grain-boundary diffusion of N in the fcc Rh Σ5 (001) twist boundary by PBEsol (remark: the same calculation in r2SCAN missed its lab check) -> [310] diffusion activation energy, migration plus any defect formation 1.21 eV, [-130] diffusion activation energy, migration plus any defect formation 1.09 eV, change in diffusion activation energy from bulk to boundary (direction of lowest activation energy) -0.30 eV, ΔQ + E_seg for the direction of lowest activation energy, with ΔQ = Qgb − Q_bulk -1.26 eV
antipolar orthorhombic (Pbca) Hf0.5Zr0.5O2 with Ho on 6.25% of the cation sites and compensating vacancies on 1.56% of the O sites, stress-free, one quasi-random Hf15Zr15Ho2O63 cell by r2SCAN+rVV10 (remark: not checked against measurements) -> energy relative to the polar orthorhombic Pca2_1 phase -12.9 meV per formula unit
Ta(CH3)3Cl2* → Ta(CH2)(CH3)2Cl2* + H* on Cl-precovered, Al-terminated Al3Ta(110) (7.2 Cl/nm²), surface cell area 1.4 nm² by rev-vdW-DF2 (remark: this method missed its lab check on clean surfaces' barriers; the surface itself rearranges; the layer rearranges into a lower form than its reference; the layer has a lower arrangement that the search missed; counts from the reactant's rearranged layer; may include a further rebuilding of the surface; a lower path may have been missed) -> activation energy (Ea) relative to the adsorbed reactant state 1.70 eV
In-Ga-Zn oxide (amorphous, 3:1:2 metal atomic ratio), O atom (of a hydroxyl; neighbours Zn at 2.14 Å (which has 4 O), In at 2.22 Å (6 O), Zn at 2.23 Å (5 O); H at 0.965 Å; 0.97 Å from the defect) at interstitial H (charge -1; as a hydroxyl; nearest metals Ga at 2.6 Å, In at 2.7 Å, In at 2.7 Å, Zn at 2.8 Å and Zn at 2.8 Å) by HSE06 on r2SCAN geometries (remark: such values missed their lab check; a learned potential made the glass; metals trap two of the electrons, and in HSE06 such forms are almost never as stable as charge +1; includes a lasting rearrangement of the glass) -> electric quadrupole coupling constant C_Q of the O-17 nucleus -6.43 MHz, η (EFG) 0.30
reaction Co(tmeda)Cl2* → Co(CH3N(CH2)CH2CH2N(CH3)CH3)Cl2* + H* on Co/Si-terminated CoSi(100) precovered with 10.2 H per nm², 1.56 nm² cell, tmeda: tetramethylethylenediamine by r2SCAN+rVV10//rev-vdW-DF2 (remark: the same calculation in rev-vdW-DF2 missed its lab check on clean surfaces' barriers; the clean surface was searched harder than the layer; the slab's lower magnetic state isn't used; it binds differently on the clean surface) -> transition-state energy relative to that on the clean surface, both referenced to the gas phase 2.88 eV
Al2Lu [Fd-3m], interstitial N next to a vacancy of Lu by PBEsol (remark: not checked against measurements) -> formation energy above that of the most favorable N site, at the Al-rich extreme where the formation energy of a native defect falls to zero 1.14 eV, formation energy above that of the most favorable N site, at the Lu-rich extreme where the formation energy of a native defect falls to zero 3.18 eV, formation energy above that of the most favorable N site, for chemical potentials at the middle of their allowed range 2.16 eV
α-quartz SiO2 [P3221], Ge on Si's site next to S on O's site, charge +1, spin 1/2, about C1 symmetry, nucleus: O with 2 Si at 1.62 to 1.63 Å, 3.04 Å from the atom with the most spin by PBEsol on HSE06 geometries -> ¹⁷O A_iso -11.9 MHz, ¹⁷O anisotropic HFCC A_aniso (A∥ = A_iso + 2A_aniso) -6.84 MHz, electric quadrupole interaction constant eQV_zz/h of O-17 -4.88 MHz, spin density integrated over the atom's Voronoi cell 0.045 electrons
Mn diffusion along the coincidence interface of Ru(0001) with β-Si3N4(0001), near-coincidence 25:3 cell, rotated through 30°, Si3N4 layer under 2.6% and 2.6% in-plane strain by RPBE (remark: the same calculation in r2SCAN missed its lab check; an idealized interface) -> substitutional manganese energy relative to the most stable manganese state there 0.00 eV, ΔE(Mn_Ru–V_Ru) vs. the lowest-energy Mn configuration there 0.91 eV, Mn interstitial(cy) energy relative to the Mn ground-state configuration there 0.75 eV
rock-salt AlN co-doped with 8.33 at.% Ga and 8.33 at.% Lu (cation basis), fully relaxed Al40Ga4Lu4N48 supercell, one special quasi-random structure by r2SCAN+rVV10 -> mean Bader charge on Al atoms 2.54 e, mean Bader charge on Lu atoms 1.95 e, mean Bader charge on Ga atoms 1.75 e, mean Bader charge on N atoms -2.42 e
bixbyite indium oxide, As_O, q = +3, off-site relaxation to a geometry resembling As_i + neighboring vacancy by r2SCAN -> As displacement from the ideal lattice site 1.68 Å
reaction CH3CH* → CH3* + CH* on Al/Cu-terminated η2-CuAl(001) (axes b < c < a) by optB88-vdW//rev-vdW-DF2 (remark: the same calculation in rev-vdW-DF2 missed its lab check) -> activation energy (Ea) relative to the adsorbed reactant state 2.14 eV
bond scission in adsorbed SiCl3CH3 yielding SiCl2CH3* + Cl* on the Ni/Si termination of NiSi(010) (Miller indices for b < a < c) by r2SCAN+rVV10//rev-vdW-DF2 (remark: the same calculation in rev-vdW-DF2 missed its lab check) -> activation energy (Ea) relative to the adsorbed reactant state 0.78 eV, ETS relative to the gas-phase reactant 0.29 eV